Calculated properties

## monoclinic TaNb3As2P2 (space group Cm)
PET-OMat-S (machine-learned potential) results
arithmetic mean of the Voigt and Reuss shear moduli: 98.34 GPa
aggregate Young's modulus Y (VRH): 248.8 GPa
Poisson's ratio ν_H in the Hill approximation: 0.265
longitudinal sound velocity v_l (polycrystalline): 6.117 km/s
shear sound speed (polycrystalline): 3.459 km/s
Θ_D (elastic): 445.8 K

## tetragonal LuNi2Si2 (space group I4/mmm)
rSCAN results
density of states within about 0.2 eV of the Fermi energy: 0.569 states/eV per atom

## orthorhombic FeCoF4 (space group Cmmm)
vdW-DF-C09 results
remark: without LO-TO splitting
highest Γ-point phonon frequency: 462 cm⁻¹

## orthorhombic NbNiSi4 (space group F222), under 8 GPa pressure
DFT-PBE results
first-shell Si bond distance (max.): 2.676 Å
ΔV/V: -4.769 %